SrGe4O9 (P321), Cr on Ge's site
functional: the study of a defect (r2SCAN, against HSE06's band edges)
defect formation energy for a midgap Fermi level, minimized over the allowed atomic chemical potentials: 0.62 eV

AlSCl7 (Pc), Be on Al's site
functional: the study of a defect (r2SCAN+rVV10, against HSE06's band edges)
defect formation energy for a midgap Fermi level, minimized over the allowed atomic chemical potentials: 0.85 eV

Ag<sub>2</sub>BeGeS<sub>4</sub> (Pmn2<sub>1</sub>, No. 31), point defect P<sub>S</sub>
functional: the study of a defect (r2SCAN, against HSE06's band edges)
defect formation energy for a midgap Fermi level, minimized over the allowed atomic chemical potentials: 0.90 eV

GeSi3C4 (I-42m), interstitial H
functional: the study of a defect (r2SCAN, against HSE06's band edges)
defect formation energy for a midgap Fermi level, minimized over the allowed atomic chemical potentials: 2.50 eV

AsS (Pbcn), Ge on As's site
functional: the study of a defect (r2SCAN+rVV10, against HSE06's band edges)
defect formation energy for a midgap Fermi level, minimized over the allowed atomic chemical potentials: 0.56 eV

Ca3PbSe4 (P2/c), As on Se's site
functional: the study of a defect (r2SCAN, against HSE06's band edges, with one trapped carrier's self-interaction removed)
defect formation energy for a midgap Fermi level, minimized over the allowed atomic chemical potentials: 0.63 eV

aluminum orthoarsenate (AlAsO<sub>4</sub>) (P2/c, No. 13), point defect F<sub>i</sub>
functional: the study of a defect (r2SCAN, against HSE06's band edges)
defect formation energy for a midgap Fermi level, minimized over the allowed atomic chemical potentials: 5.69 eV
formation energy of interstitial F at mid-gap, referenced to elemental F: 2.84 eV

calcium ferrite-type CaAl2O4 (Pnma), N on O's site
functional: the study of a defect (r2SCAN, against HSE06's band edges)
defect formation energy for a midgap Fermi level, minimized over the allowed atomic chemical potentials: 1.35 eV